Formula	Space group	Theory	Formation energy per atom [eV atom⁻¹]
BiCu2AlS4	#121	r2SCAN	-0.59